Calculated properties

ScMgTl in P63/mmc | r2SCAN | energy of formation: -0.28 eV per atom
tetragonal CuInI2 in I4/mcm | HSE06 | energy of formation: -0.41 eV per atom
Ni3VS4 in C2/m | r2SCAN | energy of formation: -0.67 eV per atom
HoTa4C5 in R-3m | PBE | energy of formation: -0.57 eV per atom
Ta3VC3 in R3m | r2SCAN+rVV10 | energy of formation: -0.69 eV per atom
tetragonal K2OsO2(OH)4 in I4/mmm | r2SCAN+rVV10 | energy of formation: -1.12 eV per atom
monoclinic TaO2 in P2_1/c | r2SCAN | energy of formation: -2.82 eV per atom
rhombohedral AgCuO2 in R-3m | r2SCAN | energy of formation: -0.51 eV per atom
α-CoV2O6 in C2/m | r2SCAN+U+rVV10 | energy of formation: -2.11 eV per atom
tetragonal NiInCl3 in I4/mcm | r2SCAN+U+rVV10 | energy of formation: -0.95 eV per atom
rhombohedral RbCoGe2O6 in R3 | r2SCAN+rVV10 | energy of formation: -1.82 eV per atom
rhombohedral MgNb2H6 in R-3m | r2SCAN | energy of formation: -0.32 eV per atom
CuGeSiO5 in Imm2 | r2SCAN | energy of formation: -1.94 eV per atom
Mn2TlAsTe in P3m1 | r2SCAN+rVV10 | energy of formation: -0.38 eV per atom
orthorhombic YBeB2 in Pbam | r2SCAN | energy of formation: -0.30 eV per atom
tetragonal Cs4Pb9 in I4mm | PBE | energy of formation: -0.19 eV per atom